{"formula": "ordered Sn0.125Ge0.125Si0.75", "sg": "I-4", "xc": "HSE06", "calculated E_gap [eV]": 1.1}